Calculated properties

formula; system; functional; remark; result
the reaction H2O* + O* → 2 OH* on N/Ti-terminated TiN(100); -; rev-vdW-DF2; "this method missed its lab check; a lower minimum lies just before the saddle; the top lies below the separated reactants or products"; activation barrier from reactants adsorbed at infinite separation -0.60 eV
a-InGaZnO4 (cooling rate 270 K/ps); "O atom (bonded to 1 In and 2 Zn; to 1 In, 1 Ga and 2 Zn without the defect; 2.59 Å from the defect) at an O vacancy holding one H (charge +1; as H on metal; the missing O was bonded to 2 In, 1 Ga and 1 Zn; nearest metals Ga at 1.8 Å, Zn at 2.2 Å, In at 2.6 Å, In at 2.8 Å and Ga at 3.3 Å)"; DFT (r2SCAN); "not checked against measurements; a learned potential made the glass; without the cell's charged background, about 0.2 eV higher per unit of positive charge; with the core hole its sign may differ"; "initial-state oxygen 1s core-electron binding energy minus its mean value in the film without defects -0.24 eV; change in the atom's initial-state O 1s binding energy on introducing the defect -0.81 eV"